zinc-blende GeSi (F-43m), substitutional phosphorus on the silicon site, modeled as ordered, charge state q = +1 by HSE06 hybrid DFT → shortest P–Ge distance around P (×4) 2.41 Å, harmonic phosphorus–germanium stretch constant for the 4 closest germanium atoms 5.7 eV/Å²